{"formula": "SiO2 on the polar faces of GaN", "case": "Ga atom (bonded to 2 N at 1.89 to 1.95 Å and 2 O at 1.98 to 2.00 Å; bonded to the added O; 0.8 Å into the GaN from the interface at the Ga face (0001) of GaN) at an N vacancy with added O (charge +1; 1.3 Å into the GaN from the interface at the Ga face (0001) of GaN) in a stack", "xc": "HSE06 ΔSCF", "remark": "atoms' shifts narrowly missed their lab check; one small model of the interface", "EB(Ga 2p) − ⟨EB⟩(Ga 2p inside defect-free GaN) [eV]": 1.67}
{"formula": "GaP", "case": "complex formed by substitutional Te on the P site and a vacancy on the P sublattice (Te_P–V_P), charge 0, atom: Ga with 2 P at 2.40 Å, 1 Ga at 2.61 Å and 1 Te at 2.99 Å, 1.9 Å from the defect", "xc": "r2SCAN ΔSCF", "remark": "such values missed their lab check, which had only other elements; one k-point can split like atoms by about 0.3 eV", "ΔEB(Ga 2p) relative to the perfect crystal [eV]": -0.02, "initial-state component of the gallium 2p XPS chemical shift, referenced to the defect-free host [eV]": 0.06, "ΔEB(Ga 2p) due to final-state effects (vs. the pristine host) [eV]": -0.08}